compound & symmetry & case & theory & remark & result \\
\hline
YGaBr6 & Fm-3m & - & revPBE0 & - & mean atomic volume 38.2 Å3/atom \\
SnSi5C6 & No. 115 & - & DFT (r2SCAN) & - & C33 369.5 GPa; C44 214.7 GPa; Poisson's ratio ν_H in the Hill approximation 0.175; empirically predicted hardness H_V 26.21 GPa; polycrystalline longitudinal sound velocity 10.36 km s⁻¹; v_t (polycrystal) 6.504 km s⁻¹ \\
selenium disulfide & No. 166 & - & DD-RSH-CAM & - & calculated minimum vertical band gap 1.322 eV \\
AlIrVLi & No. 216 & - & PET-OMat-S+D3(BJ) (machine-learned potential) & - & polycrystalline longitudinal sound velocity 5.811 km s⁻¹; v_t (polycrystal) 3.238 km s⁻¹; Debye temperature derived from elastic moduli 458.1 K \\
GaPtSc2 & No. 123 & - & WC & - & mean atomic volume 17.8 Å3/atom \\
Ni7Mo & No. 187 & under biaxial strain of +1% in the (0001) plane & DFT (PBEsol) & - & calculated band gap 0.00 eV \\
InAl3PBi3 & No. 25 & - & DFT (r2SCAN) & doubtful: the result may have an error that comes from the set-up or the analysis & mean first-shell distance at the Al site 2.552 angstrom \\
Co2NiTi & No. 123 & under 7.5 GPa pressure & DFT (PBEsol) & - & orbital magnetic moment of the most magnetic element 0.042 μB \\
Co3Cr & No. 139 & under biaxial strain of -1% in the (001) plane & DFT (PBEsol) & doubtful & strain along the (001) plane normal 1.025 % \\
TiZr2S6 & No. 162 & P-31m-ordered, unlike-pair fraction 33% & hybrid DFT (HSE06) & - & calculated band gap 1.25 eV \\
Ga3Pd4La2Si & No. 115 & - & DFT (PBEsol) & - & E_form -0.86 eV atom⁻¹ \\
CuV5 & No. 123 & at the lattice parameters of Nb5Cu & DFT (PBEsol) & - & N(E) within ~0.2 eV of E_F 1.602 states/eV per atom \\
TiCr2NbO8 & C222 & - & SevenNet-l3i5 (machine-learned potential) & - & mean atomic volume 12.0 Å3/atom \\
NaAuC2 & P4/mmm & -1% biaxial strain in the (001) plane & DD-RSH-CAM & - & calculated band gap 2.70 eV \\
SnMnSc & No. 62 & - & hybrid DFT (HSE06) & - & calculated band gap 0.00 eV \\
BiNdSbO4I & No. 139 & - & PBEsol+SOC & - & magnetic moment per atom 0.36 μB/atom \\